| crystal | case | theory | remark | Arrhenius activation energy of molecular desorption (250 °C) [eV] | log10 of the rate constant of molecular desorption in s⁻¹ (150 °C) | log10 of the rate constant of molecular desorption in s⁻¹ (250 °C) | log10 of the rate constant of molecular desorption in s⁻¹ (350 °C) |
|---|---|---|---|---|---|---|---|
| amorphous SiO₂ film surface with an areal OH density of 4.1/nm² | TiCl4 adsorbed on a full inhibitor layer of bis(dimethylamino)dimethylsilane (bound by SiMe2(NMe2)2 + H* → SiC4H12N* + C2H7N; 2.1 per nm²), 1.45 nm² cell | transition-state theory on HSE06-D3(BJ)//r2SCAN+rVV10 | not checked against measurements; one patch of a glass that a learned potential made; the slab has a lower form; with estimated vibrations | 0.62 | 10.0 | 11.4 | 12.4 |